Computed values

TiPo (space group P63/mmc), (10-10) surface, 12.9 Å film / r²SCAN / specific surface energy: -0.06 J/m^2
Fe7Co2 (space group P-3m1), (10-10) surface, 6.9 Å film / GGA-PBEsol / net spin moment: 2.41 μB/atom
ScIn2AlN4 (space group I-4), (100) surface, 9.6 Å film / GGA-PBEsol / electron affinity (EA): 5.08 eV
monoclinic scandium copper oxide (ScCu2O4) (space group C2/c, No. 15), Mg substituting for Sc (MgSc), site fraction 1/4 / r2SCAN+D3(BJ)-ATM / spin polarization near E_F: 61.85 % / net spin magnetic moment per cell: 2.97 μ_B / largest on-site spin moment: 0.523 μ_B
monoclinic scandium tantalum niobium oxide (Sc2TaNbO8) (space group Cm, No. 8) / r²SCAN (remark: doubtful) / directionally averaged hole effective mass (harmonic mean): 7.338 m0
monoclinic MgZn2Cd2HgTe6 (space group Cm, No. 8) / HSE / calculated density: 5.665 g/cc / average nearest-neighbor distance: 2.733 Å / lattice constant a: 16.82 Å / unit-cell parameter b: 4.518 Å / c: 10.79 Å / lattice parameter β (conventional cell): 105.8 degrees
trigonal intermetallic Ti2V4W3 (space group P-3m1, No. 164) / GGA-PBEsol / lowest ω_opt(Γ) (< 0 if imaginary): 89.50 1/cm
cubic intermetallic ZrCu2In(110) (space group Fm-3m, No. 225), 6.7 Å thick layer / r2SCAN+SOC / calculated band-gap energy: 0.00 eV
orthorhombic potassium thallium bromide (K2TlBr3) (space group Immm, No. 71), (001) face, 20.9 Å thick layer / r²SCAN / calculated band-gap energy: 3.96 eV
rhombohedral HgGeO3 (space group R-3c, No. 167) / MACE-MPA-0 (machine-learned potential) / ΔH_f: -1.07 eV/atom
tetragonal zirconium gold arsenide (Zr4AuAs) (space group P4/mcc, No. 124) / GGA-PBEsol / average DOS within approximately ±0.4 eV of the Fermi level: 0.797 states/eV per atom / shear modulus (VRH average): 60.32 GPa / polycrystalline Young's modulus (Hill): 156.9 GPa / C11: 204.1 GPa / C12: 98.40 GPa / C13: 98.96 GPa
cubic barium palladium phosphide (BaPdP) (space group P213, No. 198), B substituting for P (BP), site fraction 1/16 / vdW-DF-C09 / average DOS within approximately ±0.4 eV of the Fermi level: 0.427 states/eV per atom
tetragonal intermetallic TaCu3 (space group P4/mmm, No. 123) / AM05 / average DOS within approximately ±0.4 eV of the Fermi level: 0.606 states/eV per atom
rhombohedral copper silver aluminum oxide (Cu3AgAl4O8) (space group R-3m, No. 166) / HSE / volume: 10.2 Å3/atom
trigonal intermetallic RuRhCo (space group P3m1, No. 156), Pd substituting for Rh (PdRh), site fraction 1/9 / GGA-PBEsol / energy of substitution: 0.22 eV
tetragonal intermetallic ScZrRuCo (space group P4mm, No. 99) / MACE-MPA-0 (machine-learned potential) / ΔH_f: -0.50 eV/atom
hexagonal Gd2O3, S substituting for O (SO) (4-fold site), site fraction 1/18 / GGA-PBEsol / lattice constant a: 3.772 Å / c: 5.858 Å / average distance from the dopant site to its 4 nearest neighbors: 2.574 Å / volumetric strain based on volume per atom: 4.243 %
IrSn2 (space group Fm-3m), Li substituting for Sn, 1 in 16 / DFT-LDA (remark: doubtful: it includes the strain energy of another functional's geometry) / energy of substitution: 0.29 eV
tetragonal barium iridium tin germanide (BaIrSnGe) (space group P4/nmm, No. 129) / OFR2 / average DOS within approximately ±0.2 eV of the Fermi level: 0.392 states/eV per atom
rhombohedral ordered MgS0.5Te0.5(11-20) (space group R3m, No. 160), 10.6 Å thick layer / WC / electron affinity (EA): 3.44 eV
trigonal titanium germanide (Ti5Ge3) (space group P-31m, No. 162), Sb substituting for Ge (SbGe), site fraction 1/18 / r²SCAN / average DOS within approximately ±0.4 eV of the Fermi level: 0.693 states/eV per atom
trigonal intermetallic Ta5Mo4 (space group P-3m1, No. 164), vanadium substituting for Ta (site 3 of 3), site fraction 1/20 / r2SCAN+SOC (remark: doubtful: it includes the strain energy of another functional's geometry) / energy of substitution: 0.21 eV
orthorhombic cadmium mercury zinc telluride (CdHg4Zn2Te7) (space group Imm2, No. 44), Sb substituting for Te (SbTe) (site 3 of 7), site fraction 1/14 / HSE (remark: doubtful: it includes the strain energy of another functional's geometry) / energy of substitution: 1.54 eV
BaRh2GaAs (space group I4mm) / GGA-PBEsol / bulk modulus: 72 GPa